Sr₂AgGa₃Al₄ intermetallic (space group P-4m2), Cd_Ag center, on 1 of 4 sublattice sites / r2SCAN+SOC / substitution energy E_sub: 0.16 eV
AuAg₃ intermetallic (space group C2/m), (010) surface plane, t_film = 5.7 Å / r2SCAN / surface energy γ: 1.07 J/m2
PdIn₂ intermetallic (space group Fddd), (010) surface plane, t_film = 9.8 Å / PBEsol / theoretical Eg: 0.00 eV
NiCu₄Al₂ intermetallic (space group R3m), (11-20) surface plane, t_film = 4.0 Å / r2SCAN / avg. NN distance rNN: 2.425 Å / vertical distance between the film's topmost and bottommost nuclei: 2.989 Å / shortest nearest-neighbor distance: 2.337 Å
TaCo₂Ni intermetallic (space group I-4m2) / vdW-DF-cx / net magnetic moment μ: 0.34 μ_B/atom
Fe₃PtNi₂ intermetallic (space group Pmma) / BEEF-vdW / electronic DOS in a window of about ±0.4 eV centered on the Fermi energy: 0.728 states/eV per atom / near-EF spin polarization: -44.19 % / largest local magnetic moment (spin contribution): 2.775 Bohr magnetons
CaMgSn intermetallic (space group Pnma), Cd_Mg center, 12.5% Cd-doped / r2SCAN / cell length a: 7.867 Å / b: 4.691 Å / cell length c: 8.742 Å / mean dopant-site bond length (CN = 4): 2.976 Å / per-atom volume change ΔV/V0: -0.174 %
ScHfPtPd (space group F-43m) / r2SCAN / electronic DOS in a window of about ±0.4 eV centered on the Fermi energy: 0.764 states/eV per atom
TiMnRh₂ intermetallic (space group P4/mmm), (110) surface plane, t_film = 6.5 Å / PBEsol / surface energy γ: 2.12 J/m2
Zr₃Pd₂In intermetallic (space group P4/mmm) / PBEsol / mean atomic volume: 19.0 Å³ per atom
Hf₃ZrS₇Se (space group P3m1), neutral V_S center (site 4 of 7), pure-element reservoirs, 36-atom supercell / revTPSS (remark: doubtful: it includes the strain energy of another functional's geometry) / formation energy: 3.85 eV
cubic BaSnO₃ / r2SCAN0 / theoretical largest gap near EF: 3.766 eV / theoretical occupied-unoccupied gap: 3.766 eV [experiment: band gap 3.1 eV (perovskite)]
Cu7Al3 (space group C2/m), (110) surface, 10.7 Å film / PBEsol / electronic DOS in a window of about ±0.2 eV centered on the Fermi energy: 0.332 states/eV per atom
W₇Ag intermetallic (space group Cmmm), (010) surface plane, t_film = 6.6 Å / HSE06 / electronic DOS in a window of about ±0.2 eV centered on the Fermi energy: 0.634 states/eV per atom
hafnium titanium oxide (HfTi₂O) (space group Cmmm), (100) surface plane, t_film = 11.4 Å / r2SCAN / avg. NN distance rNN: 2.129 Å / vertical distance between the film's topmost and bottommost nuclei: 9.540 Å / shortest nearest-neighbor distance: 2.063 Å
YSc₃Al₄ intermetallic (space group Im-3m) / SevenNet-0 (machine-learned potential) / formation energy: -0.45 eV atom⁻¹